Q: What does RPBE//rev-vdW-DF2 give for the reaction Mo((CH3)3CN)(N(CH3)2)2* → Mo((CH3)3CN)(N(CH3)2)* + N(CH3)2* on Mo(321)?
A: The activation barrier relative to the adsorbed reactant is 0.22 eV.